Computed values

PBEsol predicts that Pb4Sn3S2Te5 in P1 has a unit cell dimension a of 4.402 Å, a b lattice parameter of 9.870 Å and a lattice parameter c of 10.79 Å.
r2SCAN gives W substituting for Ag in Ag in Fm-3m (1 in 27) a unit cell dimension a of 4.101 Å, an average distance from the dopant site to its 12 nearest neighbors of 2.878 Å and a volume change per atom of -0.173 %.
r2SCAN predicts that a Mn substitutional on vanadium in Cu3Au-type VPt3 (site fraction 1/8) has a unit cell dimension a of 3.898 Å, an average distance from the dopant site to its 12 nearest neighbors of 2.778 Å and a volume change per atom of -0.056 %.
rVV10 gives a Gd substitutional on Zr in ordered Zr0.5Ti0.5Se2 in P2/m (site fraction 1/4) a unit cell dimension a of 6.034 Å, a b lattice parameter of 3.752 Å, a lattice parameter c of 6.527 Å, an average distance from the dopant site to its 6 nearest neighbors of 2.843 Å and a volume change per atom of 1.595 %.